When Hf₀.₅Zr₀.₅O₂ (polar orthorhombic, Pca2_1) co-doped with Gd on 12.5% and Ti on 6.25% of cation sites, with charge-compensating vacancies on 3.12% of the O sublattice (unstressed, one Hf₁₃Zr₁₃Gd₄Ti₂O₆₂ special quasi-random structure, single-domain, long axis labelled 1, positive 3 along the polarization relative to the fluorite parent phase) is calculated with r2SCAN meta-GGA (remark: not checked against measurements; the polar phase is strongly distorted), the elastic constant C11 is 339 GPa, the elastic constant C22 is 382 GPa, the elastic constant C33 is 382 GPa, the elastic constant C23 is 127 GPa, the elastic constant C13 is 107 GPa and the elastic constant C12 is 136 GPa.